ordered Sn0.5Ge0.5S2 [P2221, orthorhombic], 2 + 2 superlattice / GGA-PBEsol / V/N: 25 A^3/atom
Al4RuOs [P21/c, monoclinic], 2 + 2 superlattice / HSE12 / V/N: 14 A^3/atom
ScLuCs2Te4 [R-3m, rhombohedral], 1 + 1 superlattice / r2SCAN+D3(BJ) / V/N: 37 A^3/atom
GaAlCo4Nb2 [P4/mmm, tetragonal], 1 + 1 superlattice / MS1 / V/N: 13 A^3/atom
Y2InGaC2O2 [P3m1], 1 + 1 superlattice / r²SCAN / V/N: 15 A^3/atom
scheelite-type calcium selenate / HSE / V/N: 13 A^3/atom
SnRh5 [Cmmm, orthorhombic] / PET-OMat-S (machine-learned potential) / V/N: 15 A^3/atom
RhIrGe2 [Pmc21, orthorhombic], 1 + 1 superlattice / GGA-PBEsol / V/N: 15 A^3/atom
In2PdNiPt2Y2 [P3m1, trigonal], 2 + 2 superlattice / GGA-PBEsol / V/N: 19 A^3/atom
Au3K2CsAs2 [R-3m, rhombohedral] / PET-OMAD-S+D3(BJ) (machine-learned potential) / V/N: 26 A^3/atom
HfCu3 [Pm-3m] / GGA-PBEsol / V/N: 14 A^3/atom
2H-YCuO2 [P63/mmc] / BEEF-vdW / V/N: 16 A^3/atom
AlMgGa2Zn4 [C2/m, monoclinic], 1 + 1 superlattice / r²SCAN / V/N: 16 A^3/atom
ScCd2N [R-3m, rhombohedral] / PET-MAD-S 1.6 (machine-learned potential) / V/N: 18 A^3/atom
Cu2RbCl2I [P21/m, monoclinic] / r²SCAN / V/N: 27 A^3/atom
Y3Ru2Zn [P4/mmm] / GGA-PBEsol / V/N: 20 A^3/atom